## La₂O₆PtZn(11-20) surface (space group R-3), 5.7 Å thick film
HSE06 results
average nearest-neighbor distance ⟨d_NN⟩: 2.040 angstrom
film thickness t from the outermost nuclear positions: 5.054 angstrom
minimum distance between any two atoms: 1.926 angstrom

## Al₂IrSc(001) surface (space group Cmcm), 7.0 Å thick film
r2SCAN results
average nearest-neighbor distance ⟨d_NN⟩: 2.514 angstrom
film thickness t from the outermost nuclear positions: 6.038 angstrom
minimum distance between any two atoms: 2.426 angstrom

## Ti5Pt4Pd (space group P4/mmm), (110) surface, 5.9 Å film
r2SCAN results
average nearest-neighbor distance ⟨d_NN⟩: 2.615 angstrom
film thickness t from the outermost nuclear positions: 4.502 angstrom
minimum distance between any two atoms: 2.474 angstrom

## RhNi2Te6 (space group P-31m), (11-20) surface, 13.4 Å film
r2SCAN results
average nearest-neighbor distance ⟨d_NN⟩: 2.532 angstrom
film thickness t from the outermost nuclear positions: 12.15 angstrom
minimum distance between any two atoms: 2.488 angstrom